DFT results

a collision-limit estimate on r2SCAN-D4//PBE0-D3(BJ) run on gas-phase reaction MoCl5(AsH3) → MoCl5 + AsH3 (remark: not checked against measurements; at the collision or kT/h limit) finished: log10 of an upper bound on the high-pressure rate constant in s⁻¹ at 300 °C = 13.1, log10 of an upper bound on the high-pressure rate constant in s⁻¹ at 400 °C = 13.1
rev-vdW-DF2//r2SCAN+rVV10 run on clean Si(001) 2×1, reaction AsH2C(CH3)3(g) → AsHC(CH3)3* + H* (dissociative adsorption) at neighbouring atoms of two dimers in one row (bare Ge and bare Ge), cell cross-section 2.36 nm² parallel to the surface (remark: not checked against measurements) finished: E_ads of the unreacted molecule (negative = bound) = -1.14 eV
B2GP-PLYP-D3(BJ)//ωB97X-D3(BJ) run on electron-impact fragmentation of SiH2(PH3) gas into the cation SiH(PH3)⁺ and the atomic anion H⁻ (remark: not checked against measurements) finished: thermochemical reaction threshold ΔE(0 K) = 9.44 eV
r2SCAN run on Sn on Ga's site with added F near the interface of amorphous SiO2 on amorphous InGaZnO4 (model 2), distance from interface 1 into the amorphous InGaZnO4: 6.3 Å (remark: one site in one model; includes a wider rearrangement of the stack; not checked against measurements) finished: ΔE of the passivation reaction with F2 molecules as reference, EF = midgap of a-InGaZnO4 (ΔE < 0 exothermic) = -2.43 eV, defect passivation energy using HF precursor, 1/2 H2 released, mid-gap Fermi level of amorphous InGaZnO4 (negative = energy released) = 0.39 eV